Formula, Symmetry, System, Method, Remark, Smallest-magnitude principal value of the ¹⁷O hyperfine tensor [MHz], ¹⁷O HFC principal value Aii (second largest in magnitude) [MHz], ¹⁷O HFC principal value Aii (greatest in magnitude) [MHz], Core-polarization contribution to the ¹⁷O isotropic hyperfine coupling constant [MHz]
alpha-aluminum(III) oxide, #167, "Fe_Al defect, charge +2, spin 3/2, about C3 symmetry, nucleus: O with 4 Al at 1.84 to 2.00 Å, 3.51 Å from the atom with the most spin, mean of 3 alike", DFT-HSE06, -, -0.17, -0.23, -1.73, 0.27
monoclinic hafnium(IV) oxide, #14, "(N_O + H_i) complex, charge +1, spin 1/2, on the O site with 3 Hf at a mean 2.08 Å, about C1 symmetry, nucleus: O with 4 Hf at 2.15 to 2.29 Å, 2.57 Å from the atom with the most spin", DFT-HSE06, this charge is never the stable one, -1.92, -2.02, -21.1, 5.12
alpha-quartz silicon(IV) oxide, #154, "(Mg_Si + N_O) complex, charge +1, spin 1, about C1 symmetry, nucleus: O with 1 Si at 1.57 Å and 1 Mg at 1.84 Å, 2.86 Å from the atom with the most spin", DFT-HSE06, -, 0.32, 0.60, -4.12, 1.07
ordered Hf0.5Zr0.5O2, #7, "Al_Hf defect, polar orthorhombic phase, Hf and Zr in alternate (001) planes, charge 0, spin 1/2, about C1 symmetry, nucleus: O with 1 Hf at 2.02 Å and 2 Zr at 2.02 to 2.12 Å, 2.81 Å from the atom with the most spin", DFT-HSE06, "a lower, rearranged state exists", -0.39, -0.52, -9.16, 2.15
InGaZnO4, P2/m, "Hf on In's site next to a vacancy of Zn, Ga and Zn ordered in rows, charge 0, spin 1/2, on the In site with 6 O at a mean 2.19 Å, about C1 symmetry, nucleus: O with 2 Ga at 1.86 to 2.18 Å and 2 Zn at 2.01 to 2.02 Å, 2.53 Å from the atom with the most spin", DFT-HSE06, this charge is never the stable one, 1.28, 1.49, -41.8, 12.0